Computed values

triclinic WMoRuNi in P-1 by BEEF-vdW => density of states within about 0.4 eV of the Fermi level 0.690 states/eV per atom
tetragonal ZrTiSn in P4/nmm by PET-MAD-S 1.6 (machine-learned potential) => lowest optical phonon at the zone centre (negative if imaginary) 98.14 cm⁻¹